Calculated properties

Task: estimate the MACE-MPA-0 (machine-learned potential) result for Mn$_5$Co$_6$Si (manganese cobalt silicide) in Immm.
Answer: isotropic shear modulus μ (Hill approximation) 102.4 GPa, Young's modulus (Voigt–Reuss–Hill average) 257.2 GPa, VRH Poisson's ratio 0.256, longitudinal sound speed in the polycrystalline material 6.312 km s⁻¹, transverse elastic wave velocity in the polycrystal 3.617 km s⁻¹ and Debye temperature from elastic constants 528.5 K

Task: estimate the PBEsol+DMFT result for Co$_5$Pd$_2$ intermetallic in C2/m.
Answer: calculated band gap 0.0 eV

Q: What does PBEsol give for Ge$_3$NbO$_8$ in Cmmm?
A: The formation energy is -1.6 eV atom⁻¹.

Q: What does LDA give for Zr$_2$N$_2$Te in Immm (+3% equibiaxial strain in (001))?
A: The onset of the high-absorption region (α ≥ 10/μm) is 2.256 eV, the reflectivity R(λ = 589 nm) is 36.43 %, the index of refraction at 589 nm is 4.004, the extinction coefficient k at 589 nm is 0.393, the index of refraction at 193 nm is 2.094 and the extinction coefficient k at 193 nm is 1.727.

Q: What does r2SCAN give for Ti$_6$O (titanium oxide) in P$\bar{3}$1c?
A: The electronic density of states near the Fermi level (within about 0.4 eV) is 0.742 states/eV per atom.

Task: estimate the PBEsol result for Hf$_2$Ti$_4$NiSb (hafnium titanium nickel antimonide) in Pm.
Answer: electronic density of states near the Fermi level (within about 0.2 eV) 0.956 states/eV per atom

Q: What does HSE06 give for B$_2$AsN in P$\bar{4}$m2?
A: The bulk elastic modulus is 225 GPa.

Q: What does HSE06 give for HgZnO$_2$ (mercury zinc oxide) in R$\bar{3}$m ((10$\bar{1}$0) in-plane biaxial strain of -2.4%, no out-of-plane cell relaxation)?
A: The average nearest-neighbor distance is 1.977 Å, the shortest Hg–neighbor distance in the first coordination shell is 1.940 Å and the maximum distance from Hg to its first-shell neighbors is 1.940 Å.